1. gaseous ZnMe(dmp), name: (3-dimethylaminopropyl)(methyl)zinc: G0W0@ωB97X-D3(BJ)//ωB97X-D3(BJ) (remark: not checked against measurements) binding energy of occupied level 20, counted from the highest, with levels of like energy grouped 22.0 eV, binding energy of occupied level 21, counted from the highest, with levels of like energy grouped 23.4 eV, binding energy of occupied level 22, counted from the highest, with levels of like energy grouped 24.5 eV, binding energy of occupied level 23, counted from the highest, with levels of like energy grouped 29.1 eV
2. gaseous Ga(NEt2)3, name: tris(diethylamido)gallium: G0W0@ωB97X-D3(BJ)//ωB97X-D3(BJ) (remark: not checked against measurements) binding energy of occupied level 20, counted from the highest, with levels of like energy grouped 20.3 eV, binding energy of occupied level 21, counted from the highest, with levels of like energy grouped 22.5 eV, binding energy of occupied level 22, counted from the highest, with levels of like energy grouped 24.1 eV, binding energy of occupied level 23, counted from the highest, with levels of like energy grouped 25.1 eV, binding energy of occupied level 24, counted from the highest, with levels of like energy grouped 25.2 eV, binding energy of occupied level 25, counted from the highest, with levels of like energy grouped 27.2 eV
3. gaseous ZnMe(OPh), name: methyl(phenoxo)zinc: G0W0@ωB97X-D3(BJ)//ωB97X-D3(BJ) (remark: not checked against measurements) binding energy of occupied level 20, counted from the highest, with levels of like energy grouped 22.8 eV, binding energy of occupied level 21, counted from the highest, with levels of like energy grouped 23.3 eV, binding energy of occupied level 22, counted from the highest, with levels of like energy grouped 25.9 eV, binding energy of occupied level 23, counted from the highest, with levels of like energy grouped 30.5 eV
4. gaseous AlBr3(py), name: tribromo(pyridine)aluminium: G0W0@ωB97X-D3(BJ)//ωB97X-D3(BJ) (remark: not checked against measurements) binding energy of occupied level 20, counted from the highest, with levels of like energy grouped 30.9 eV
5. gaseous SnCl3(OCH2CF3), name: trichloro(2,2,2-trifluoroethoxo)tin: G0W0@ωB97X-D3(BJ)//ωB97X-D3(BJ) (remark: not checked against measurements) binding energy of occupied level 20, counted from the highest, with levels of like energy grouped 25.5 eV, binding energy of occupied level 21, counted from the highest, with levels of like energy grouped 26.2 eV, binding energy of occupied level 22, counted from the highest, with levels of like energy grouped 31.8 eV, binding energy of occupied level 23, counted from the highest, with levels of like energy grouped 38.6 eV, binding energy of occupied level 24, counted from the highest, with levels of like energy grouped 41.3 eV